First-principles data

compound & symmetry & theory & stiffness coefficient c$_{44}$ [GPa] & stiffness coefficient c$_{55}$ [GPa] & stiffness coefficient c$_{66}$ [GPa] \\
\hline
CaY$_{2}$CuAu$_{2}$In$_{3}$ & Amm2 & DFT (r2SCAN) & 43.4 & 58.6 & 55.5 \\